DFT results

## diamond cubic elemental silicon, pair made of a substitutional B impurity and a substitutional As impurity (BSi–AsSi), charge 0, C3v symmetry, atom: the defect's B, with 3 Si and 1 As as neighbours
r2SCAN results
on-site IFC along the stiffest principal axis (rest of the lattice fixed): 13.3 eV/Å²
second-largest eigenvalue of the single-atom Hessian (all other atoms frozen): 13.1 eV/Å²
on-site force constant along the softest direction (all other atoms fixed): 9.12 eV/Å²

## β-trisilicon tetranitride, N-on-Si antisite defect (NSi), charge +1, Cs symmetry, atom: the defect's N, with 4 N as neighbours
r2SCAN results
on-site IFC along the stiffest principal axis (rest of the lattice fixed): 21.9 eV/Å²
second-largest eigenvalue of the single-atom Hessian (all other atoms frozen): 21.8 eV/Å²
on-site force constant along the softest direction (all other atoms fixed): 18.3 eV/Å²